Computed values

According to HSE06 on r2SCAN geometries, the shifted antiphase boundary on (110) in CdSe [F-43m] (after sliding sideways from the ideal structure, repeated every 30 Å) (remark: not checked against measurements) has a computed band gap without the fault of 1.486 eV. At the r2SCAN level, the (110) APB in BN (boron nitride) [F-43m] (offset in-plane from the ideal structure, fixed normal stress giving 3% elongation along the normal, incl. work against it, fault separation d = 30 Å) (remark: not checked against measurements) shows a computed band gap without the fault of 4.649 eV. At the TASK on r2SCAN geometries level, the (110) APB in SiC (carborundum) [F-43m] (offset in-plane from the ideal structure, fixed normal stress giving 3% compression along the normal, incl. work against it, fault separation d = 28 Å) (remark: not checked against measurements) shows a computed band gap without the fault of 1.686 eV. According to r2SCAN, the (0001) ESF in GaP (gallium monophosphide) [P6_3mc] (with a periodicity of 54 Å) (remark: not checked against measurements) has a computed band gap without the fault of 1.741 eV. According to TASK on r2SCAN geometries, the (110) APB in InAs (indium monoarsenide) [F-43m] (offset in-plane from the ideal structure, biaxially tensile-strained by 2% parallel to the plane, fault separation d = 30 Å) (remark: not checked against measurements) has a computed band gap without the fault of 0.367 eV. According to HSE06 on r2SCAN geometries, the (111) ISF in AlAs (aluminium arsenide) [F-43m] (with a periodicity of 46 Å) has a computed band gap without the fault of 2.088 eV. According to HSE06 on r2SCAN geometries, the IDB* configuration of the (11-20) inversion domain boundary in GaN (gallium mononitride) [P6_3mc] (with a periodicity of 30 Å) (remark: not checked against measurements) has a computed band gap without the fault of 3.214 eV. According to HSE06 on r2SCAN geometries, the prismatic-plane stacking fault on (11-20) in InN (indium mononitride) [P6_3mc] (R = 1/2[1-101], 30 Å between successive fault planes) (remark: not checked against measurements) has a computed band gap without the fault of 0.675 eV. According to HSE06 on r2SCAN geometries, the prismatic-plane stacking fault on (11-20) in CdS (cadmium monosulfide) [P6_3mc] (R = 1/2[1-101], 29 Å between successive fault planes) (remark: not checked against measurements) has a computed band gap without the fault of 2.193 eV. According to TASK on r2SCAN geometries, the (110) APB in ZnTe (zinc telluride) [F-43m] (offset in-plane from the ideal structure, fixed normal stress giving 3% compression along the normal, incl. work against it, fault separation d = 30 Å) (remark: not checked against measurements) has a computed band gap without the fault of 2.656 eV. At the HSE06 on r2SCAN geometries level, the I2 stacking fault on (0001) in ZnO (zinc monoxide) [P6_3mc] (with a periodicity of 47 Å) shows a computed band gap without the fault of 2.544 eV. At the HSE06 on r2SCAN geometries level, the inclusion of four cubically stacked layers on (0001) in Si [P63/mmc] (both faces together, repeated every 57 Å) (remark: not checked against measurements) shows a computed band gap without the fault of 0.970 eV. According to TASK on r2SCAN geometries, the (111) ISF in AlSb (aluminium antimonide) [F-43m] (εzz = −3% (z ∥ plane normal), enthalpy at the corresponding fixed σzz, repeat distance 48 Å) (remark: not checked against measurements) has a computed band gap without the fault of 1.850 eV. At the r2SCAN level, the I1 stacking fault on (0001) in ZnS [P63mc] (repeated every 47 Å) (remark: not checked against measurements) shows a computed band gap without the fault of 2.784 eV. According to TASK on r2SCAN geometries, the inclusion of four cubically stacked layers on (0001) in Ge [P63/mmc] (both faces together, repeated every 59 Å) (remark: not checked against measurements) has a computed band gap without the fault of 0.494 eV. At the TASK on r2SCAN geometries level, the (111) lamella of four hexagonal-stacked layers in AlN (aluminium nitride) [F-43m] (for the pair of interfaces, repeat distance 55 Å) (remark: not checked against measurements) shows a computed band gap without the fault of 4.663 eV.